First-principles data

| Compound | Space group | Functional | Remark | Calculated band gap [eV] |
|---|---|---|---|---|
| CrPd6Au2 | C2/m | HSE12s | not the ground state | 0.00 |
| Ge2BiSbTe5 | P1 | r2SCAN | doubtful: the gap is so narrow that the bands may be crossed or inverted | 0.11 |
| La5ScAs6 | C2/m | HSE06 | - | 0.00 |
| N2Te3O | Cc, #9 | PBEsol+D3(BJ) | - | 0.00 |